Calculated properties

[r²SCAN ΔSCF] melt-quenched amorphous InGaZnO4 (quench rate 270 K/ps), In atom (neighbours O at 2.12, 2.25, 2.26, 2.28 and 2.30 Å; H at 1.90 Å; nearest metal Ga at 2.99 Å; 1.9 Å from the defect) at interstitial H (charge -1; as H on metal; nearest metals In at 1.9 Å, In at 1.9 Å, Zn at 2.9 Å, Ga at 3.1 Å and Zn at 3.7 Å) (remark: not checked against measurements; a learned potential made the glass; usually not the lowest form at this charge; without the cell's charged background, about 0.2 eV higher per unit of positive charge): In 3d XPS binding energy shift vs. the mean over In atoms in the defect-free film = 0.21 eV